r2SCAN+rVV10 run on amorphous SiO2 with 4.1 OH per nm², band of the Mo-Cl stretch of Cl bonded to Mo (mixed with the skeletal bend at Si bonded to four O; skeletal bend at Mo bonded to four Cl and two O; 2 modes per cell) at the reacting site before the step O-H* + O-MoCl4* → (O)2MoCl3* + HCl (earlier: MoCl5 binds at O-H and loses Cl as HCl), 1.5 nm² cell (remark: such values missed their lab check in r2SCAN+rVV10; one small patch, and a learned potential made the glass; less sure, as it couples to atoms that were held) finished: mean harmonic wavenumber weighted by IR intensity = 424 cm⁻¹, ν̃_harm with H replaced by ²H = 418 cm⁻¹
rev-vdW-DF2 run on H/Si(110) (H-capped everywhere but the reacting site), band of the Si-Si stretch of SiH3 bonded to Si (mixed with the motion of the slab's own bonds; Si-Si stretch of SiH2 bonded to two Si; one mode per cell) at the reacting site before the step Si2H5* → SiH* + SiH4(g) (at two bonded surface atoms (Si-Si2H5 and Si-H)), computational cell 1.3 nm² in area (remark: less sure, as it couples to atoms that were held) finished: vibrational frequency in the harmonic approximation = 398 cm⁻¹
r2SCAN+rVV10 run on hydrogen-covered (100) face of Si0.5Ge0.5 (2×1 phase, one H bound to each dimer atom), band of the Si-Si stretch of Si bonded to three C and Si (mixed with the motion of the slab's own bonds; one mode per cell) at the reacting site after the step Si-H* + SiMe3(NMe2) → Si-SiMe3* + HNMe2, computational cell 1.2 nm² in area (remark: one random arrangement of the alloy; the product may have lower forms) finished: vibrational frequency in the harmonic approximation = 446 cm⁻¹, ν̃_harm with H replaced by ²H = 433 cm⁻¹
PBEsol run on Ge(100)-(2×1), with one OH and one H on each dimer, and every OH on the same side of the row, band of the wag of CH2 bonded to C and N (mixed with the umbrella of CH3 bonded to C; 3 modes per cell) at the reacting site after the step O-H* + Hf(NEtMe)4 → O-Hf(NEtMe)3* + HNEtMe, 1.3 nm² cell (remark: the product may have lower forms) finished: mean harmonic wavenumber weighted by IR intensity = 1313 cm⁻¹
PBEsol run on hydrogen-terminated diamond (111) surface with one H on each surface C, band of the bend of CH bonded to three C (mixed with the motion of the slab's own bonds; 10 modes per cell) at the reacting site before the step C-H* + MoO2Cl2 → C-MoO2Cl* + HCl, computational cell 0.9 nm² in area finished: mean harmonic wavenumber weighted by IR intensity = 1196 cm⁻¹
PBEsol run on NH2/H-terminated AlN(10-10) (one NH2 on each surface Al, one H on each surface N), band of the antisymmetric Al-N stretch of NH bonded to three Al (mixed with the skeletal bend at NH bonded to three Al; one mode per cell) at the reacting site after the step N-H* + Hf(NEtMe)4 → N-Hf(NEtMe)3* + HNEtMe, computational cell 0.9 nm² in area (remark: the product may have lower forms) finished: vibrational frequency in the harmonic approximation = 662 cm⁻¹
RPBE at r2SCAN's lattice run on InGaZnO4 [P2/m], Al on Zn's site, Ga and Zn ordered in rows, charge +1, Cs symmetry, local vibrational mode: the highest of 2 (remark: its lab check passed, but had no case like this; may lie within the host's longitudinal optical band) finished: vibrational frequency in the harmonic approximation = 725 cm⁻¹
r2SCAN run on hafnon (HfSiO4), H_i center, charge -1, C2h symmetry, local vibrational mode: the highest of 2 (remark: rough, as the stretch pulls hard on its neighbours) finished: vibrational frequency in the harmonic approximation = 2201 cm⁻¹, harmonic LVM frequency ω after D-for-H substitution at the defect = 1579 cm⁻¹
PBEsol run on hydroxylated m-HfO2(-111) (2.3 terminal OH and 2.3 μ-OH per nm²), band of the Hf-O stretch of OH bonded to Hf (mixed with the torsion of OH bonded to Hf; one mode per cell) at the reacting site before the step O-H* + SiMe3Cl → O-SiMe3* + HCl, computational cell 1.3 nm² in area (remark: such values missed their lab check in r2SCAN+rVV10) finished: vibrational frequency in the harmonic approximation = 508 cm⁻¹
HSE06-D3(BJ) run on β-Si3N4(0001) with 6.0 NH2 and 6.0 NH per nm², band of the N-H stretch of weakly hydrogen-bonded NH bonded to two Si (one mode per cell) at the reacting site before the step N-H* + SiMe3Cl → N-SiMe2Cl* + CH4, 1.5 nm² cell (remark: such values missed their lab check in r2SCAN+rVV10) finished: vibrational frequency in the harmonic approximation = 3441 cm⁻¹
ωB97X-D3(BJ) run on gaseous YOF⁺, doublet, cation of: fluorooxoyttrium finished: harmonic frequency ω_1 (of 3 modes, lowest first) = 133 cm⁻¹, harmonic frequency ω_2 (of 3 modes, lowest first) = 643 cm⁻¹, harmonic frequency ω_3 (of 3 modes, lowest first) = 682 cm⁻¹
ωB97X-D3(BJ) run on gaseous NiHCl⁻, doublet, anion of: chlorohydridonickel finished: harmonic frequency ω_1 (of 4 modes, lowest first) = 321 cm⁻¹, harmonic frequency ω_2 (of 4 modes, lowest first) = 450 cm⁻¹, harmonic frequency ω_3 (of 4 modes, lowest first) = 450 cm⁻¹, harmonic frequency ω_4 (of 4 modes, lowest first) = 1720 cm⁻¹
rev-vdW-DF2 run on hydroxylated α-Al2O3(0001) surface with 15.3 bridging OH groups per nm², band of the bend of OH bonded to two Al (one mode per cell) at the reacting site after the step O-HfCl3* + H2O → O-HfCl2(OH)* + HCl (earlier: HfCl4 binds at O-H and loses Cl as HCl), computational cell 1.4 nm² in area (remark: such values missed their lab check in r2SCAN+rVV10; the product may have lower forms) finished: vibrational frequency in the harmonic approximation = 955 cm⁻¹
r2SCAN+rVV10 run on Ru(0001), with a full layer of H in fcc hollows, band of the up-and-down vibration of H bonded to three Ru (16 modes per cell), computational cell 1.0 nm² in area (remark: such values missed their lab check in r2SCAN+rVV10) finished: mean harmonic wavenumber weighted by IR intensity = 1203 cm⁻¹, ν̃_harm with H replaced by ²H = 851 cm⁻¹
r2SCAN+rVV10 run on hydroxylated monoclinic ZrO2(-111), with 4.5 bridging OH per nm², band of the antisymmetric Si-C stretch of CH3 bonded to Si (mixed with the rock of CH3 bonded to Si; one mode per cell) at the reacting site after the step O-H* + SiMe3(NMe2) → O-SiMe3* + HNMe2, 1.3 nm² cell (remark: such values missed their lab check in r2SCAN+rVV10; the product may have lower forms) finished: vibrational frequency in the harmonic approximation = 683 cm⁻¹, ν̃_harm with H replaced by ²H = 563 cm⁻¹